Computed values

With r2SCAN ΔSCF on HSE06+D3(BJ) geometries, we obtain for a W atom (bonded to 5 S at 2.37 to 2.40 Å; 2.3 Å from the defect's centre; 3.0 Å into the monolayer WS2 from the other interface) at an S vacancy (charge 0; 1.5 Å into the monolayer WS2 from the interface) in a stack of amorphous HfO2 film on a monolayer of WS2 (remark: atoms' shifts narrowly missed their lab check; one small model of the interface) a W 4f XPS shift relative to the mean line of pristine monolayer WS2 of -0.12 eV.